Simulation summary

r2SCAN run on layered hexagonal (held flat) GaN with La on 8.33% of the cation sites, clamped to the wurtzite phase's (0001) plane at 0% biaxial strain, one quasi-random Ga44La4N48 cell (remark: not checked against measurements) finished: energy relative to the wurtzite film = 492.4 meV per formula unit
r2SCAN+rVV10 run on alpha-cristobalite SiO2 (101) with NH2 sites at an areal density of 4.9 per nm², reaction N-H* + Hf(NEtMe)4 → N-Hf(NEtMe)3* + HNEtMe (first ligand exchange), surface cell area 1.63 nm² (remark: the surface is metastable, as it has a lower form) finished: zero-point correction to the activation barrier (from the adsorbed state) = -0.09 eV, zero-point correction to the transition-state energy (relative to the separated reactants) = -0.08 eV, zero-point correction to the adsorption energy before reaction = 0.01 eV, zero-point correction to the reaction energy (from the separated reactants to the separated products) = 0.02 eV
one-shot HSE06 on r2SCAN+rVV10 orbitals and geometries run on isolated slab with 8 metal-atom layers built from bulk ferroelectric Pca21 Hf0.5Zr0.5O2 in the (101) orientation, spontaneous polarization along c, Hf/Zr/Hf/Zr plane sequence, 4 H2O/37 Å² adsorbed on each face, 1 H⁺/37 Å² shifted from the + face to the − face (remark: not checked against measurements; some molecules are loosely bound and turn easily; sensitive to the arrangement of H) finished: change in ionisation energy from the bare film (from the bulk band edge, mean of both faces) = -1.04 eV
LAK on r2SCAN geometries run on amorphous Ga-Zn mixed oxide with a molar Ga-to-Zn ratio of 1:2, O atom (neighbours Zn at 1.92 Å (which has 4 O), Zn at 1.97 Å (4 O), Zn at 1.97 Å (4 O); 2.54 Å from the defect) at interstitial H (charge 0; as H on metal; nearest metals Zn at 1.8 Å, Zn at 1.8 Å, Zn at 2.0 Å, Zn at 2.6 Å and Ga at 2.8 Å) (remark: a learned potential made the glass; the structure isn't a minimum in HSE06; this form is never the stable one in HSE06) finished: isotropic ¹⁷O hyperfine coupling = -30.9 MHz, principal ¹⁷O hyperfine value (smallest in size) = -5.4 MHz, principal ¹⁷O hyperfine value (middle in size) = -6.3 MHz, principal ¹⁷O hyperfine value (largest in size) = -81.1 MHz
r2SCAN+rVV10 run on Si(001)-(2×1), bare except at the reaction site, reaction GaCH3* → Ga* + CH3* (decomposition of an adsorbed fragment; the group's CH3 moves to a surface Si atom that is two bonds from its site) bridging the two atoms of one dimer (Si and Si), surface cell area 2.36 nm² (remark: not checked against measurements; the initial surface has a lower form; the surface rearranged as it relaxed) finished: reaction energy = -1.22 eV
optB88-vdW//r2SCAN+rVV10 run on clean W(110), reaction Ru(acac)2(CO)2 → C12H13O6Ru* + H* (by C-H scission; Ru(acac)2(CO)2 = bis(acetylacetonato)dicarbonylruthenium), 1.48 nm² surface unit cell (remark: r2SCAN+rVV10 missed its lab check on barriers; a lower path may exist; crowded by its periodic images; the adsorbed molecule has a nearly broken bond) finished: activation barrier (from the adsorbed state) = 1.35 eV
ωB97M-V//ωB97X-D3(BJ) run on SO(OH)2⁻(g, loosely bound complex) → SO2(OH)⁻(g) + H(g), parent molecule: sulfurous acid (remark: not checked against measurements) finished: dissociation energy at 0 K = 2.39 eV
r2SCAN run on amorphous Ga-Zn oxide (Ga:Zn = 1:5), O atom (neighbours Ga at 1.79 Å (which has 4 O), Zn at 1.92 Å (3 O), Zn at 1.93 Å (4 O); 2.71 Å from the defect) at an O vacancy (charge 0; the missing O was bonded to 1 Ga and 2 Zn; nearest metals Ga at 1.6 Å, Zn at 1.6 Å, Zn at 1.7 Å, Zn at 3.2 Å and Ga at 3.3 Å) (remark: not checked against measurements; a learned potential made the glass; with the core hole its sign may differ) finished: initial-state O 1s binding-energy shift (relative to its element's mean in the defect-free film) = 0.06 eV, initial-state O 1s binding-energy shift (relative to the same atom without the defect) = 0.18 eV
optB88-vdW//rev-vdW-DF2 run on reaction MoO2(acac)2(g) + 1/2 CH3OH(g) → Mo(s) + 4 CH3CHO(g) + 5/2 CO(g), acac: acetylacetonate (remark: this method missed its lab check, putting depositions too far uphill) finished: electronic reaction energy = 6.32 eV, reaction free energy with each gas at 1 bar (200 °C) = 1.84 eV, reaction free energy with each gas at 1 bar (300 °C) = 1.01 eV, reaction free energy with each gas at 1 bar (400 °C) = 0.18 eV
one-shot HSE06 on r2SCAN+rVV10 orbitals and geometries run on isolated slab with 6 metal-atom layers built from bulk ferroelectric Pca21 ZrO2 in the (001) orientation, polar axis: c, cell: 1x2 (53 Å²), adsorbates: OH⁻ (positive face) and H⁺ (negative face), pairs per cell: 2 (remark: not checked against measurements; rough, as the bare film leaves this phase) finished: energy change from the bare film (per pair of charges put on the faces, taking up H2O, negative if favorable) = -1.230 eV
r2SCAN run on cubic AlRh in Pm-3m, substitutional Si on the Al sublattice at an anti-phase boundary on (110), R = 1/2[1-11], after in-plane sliding away from the ideal structure (remark: not checked against measurements) finished: segregation energy (on the site nearest the fault plane, negative if bound) = -0.703 eV
r2SCAN on r2SCAN+rVV10 geometries run on hydroxylated m-HfO2(-111) slab with 2.3 singly coordinated and 2.3 bridge-bonded OH groups per nm² of surface, surface Hf atom (bonded to 7 O; 1.6 Å below the adsorbate-free surface's top heavy atom) beside reacted SiMe3Cl (split into C3H9Si (on O) and Cl (on Hf)), adsorbed at a surface density of 0.76 × 10¹⁴ per cm² (remark: other products may be lower) finished: Bader charge of Hf (ground state) = 2.69 e, Bader charge of Hf (with the core hole, counting its charge) = 2.84 e
ωB97X-D3(BJ) run on gaseous Ni(CO)2(PF3), name: dicarbonyl(trifluorophosphine)nickel finished: Ni-C distance (center to ligand) = 1.807 Å, Ni-P distance = 2.093 Å, C-Ni-C angle = 123 degrees, smallest C-Ni-P angle = 117 degrees, largest C-Ni-P angle = 120 degrees
LAK on r2SCAN geometries run on non-crystalline InGaZnO4 formed by cooling at 270 kelvin per picosecond, Ga atom (bonded to 4 O; 3.14 Å from the defect) at an O vacancy holding one H (charge +1; as H on metal; the missing O was bonded to 1 In, 1 Ga and 2 Zn; nearest metals Zn at 1.6 Å, In at 2.2 Å, Zn at 2.6 Å, Ga at 3.1 Å and In at 3.4 Å) (remark: such values missed their lab check; a learned potential made the glass; includes a lasting rearrangement of the glass) finished: quadrupole coupling C_Q of ⁷¹Ga = -23.6 MHz
rev-vdW-DF2 run on reaction H2* → 2 H* on Ir(111) precovered with 1.2 (MeCp) per nm², 1.61 nm² surface supercell (remark: this method missed its lab check on clean surfaces' barriers; a stray imaginary mode, so a lower structure may lie near; the saddle is mainly another motion than the bond's breaking) finished: activation barrier from the adsorbed reactant = 0.14 eV, reverse activation barrier from the separately adsorbed products = 0.91 eV, energy of the transition state relative to the gas-phase reactant = 0.06 eV
PBE0-D3(BJ)//ωB97X-D3(BJ) run on the gas-phase dissociative electron attachment e⁻ + MoO2Cl2(AsH3) → MoO2Cl(AsH3)⁻ + Cl (remark: not checked against measurements; a ground state's spin is unsure) finished: thermochemical threshold energy at 0 K = 1.63 eV
CCSD(T)//PBE0-D3(BJ) run on gas-phase reaction Pt(MeCp)(CH3)3 → Pt(CH3)2 + cyclo[C(CH3)CHCH(CH3)CHCH] (remark: not checked against measurements) finished: reaction enthalpy at 298 K = 148.5 kJ/mol
r2SCAN run on hcp Ru Σ7 (21-30)[0001] symmetrical tilt grain boundary with Ag impurity, substitutional at a Ru site 2.3 Å from the GB plane, one solute per 0.61 nm² (remark: this method missed its lab check) finished: segregation energy from a substitutional site in bulk Ru (negative if bound) = -0.60 eV
rev-vdW-DF2//r2SCAN+rVV10 run on clean Si(001)-(2×1) with a top layer of As, reaction P (adatom) + As (top layer) → P (top layer) + As (adatom) (incorporation of an adatom), surface cell area 2.36 nm² (remark: not checked against measurements) finished: incorporation energy (negative if favourable) = -0.26 eV
HSE06 run on rhombohedral TiZrPb2O6 in R3m, As_i center finished: distance from the As atom to its nearest neighbour, O (charge +5) = 1.78 Å, distance from the As atom to its nearest neighbour, O (charge +3) = 1.77 Å, distance from the As atom to its nearest neighbour, O (charge +2) = 1.81 Å, distance from the As atom to its nearest neighbour, O (charge +1) = 1.85 Å
ωB97M(2) with measured sublimation enthalpies and rev-vdW-DF2's formation energy of the solid run on reaction 6 AlH3(N(CH3)3)(g) + 1/2 [ScCl3]2(g) → Al3Sc(s) + 3 AlCl(g) + 6 N(CH3)3(g) + 9 H2(g) (remark: the same calculation in ωB97M-V missed its lab check) finished: reaction enthalpy at 298 K = 5.42 eV
B3LYP-D4/C-PCM run on second transition state in the aqueous cleavage of the Si-F bond of SiH2(SiH3)-F (a cluster model of silicon after a halogen's etch) by water, 3 further explicit waters, in pure water, associative path; at this point: 2 H transfers finished: Si-F distance (bond to the leaving group) = 1.862 Å, magnitude of the imaginary frequency = 428 cm-1
transition-state theory on r2SCAN+rVV10 run on bare Co(0001), MoO2Cl2 adsorbed on a full inhibitor layer of acetic acid (bound by AcOH → C2H3O2* + ½ H2; 6.8 per nm²), less one molecule per cell,, 1.47 nm² cell, gas at 10 Pa (remark: not checked against measurements; the inhibitors move aside, over an unknown barrier; with estimated vibrations) finished: log10 of the equilibrium fractional coverage by the intact molecule, ignoring reactions (400 °C) = -1.4
r2SCAN+rVV10 run on fluorinated (110) surface of rutile SnO2, with initial terminal and bridging F coverages of 4.7 and 4.7 nm⁻², respectively, after substituting 2 F for each of 2.3 O per nm², surface unit cell of 1.29 nm² (remark: a rebuilt layer, which a real surface needn't reach; sensitive to the slab's thickness) finished: shift of the vacuum level from the unmodified surface (against the potential deep in the slab) = 0.36 eV